First-principles data

According to r²SCAN+U and HSE06, KMnCl<sub>3</sub>·2H<sub>2</sub>O (P-1) has an electronic dielectric constant of 2.53, a phonon contribution to the static permittivity of 3.72, an optical refractive index of 1.59, a birefringence of 0.081, a reflectivity below the band gap of 0.052 and a high-frequency polarizability α<sub>∞</sub> of 14.2 Å³ per formula unit.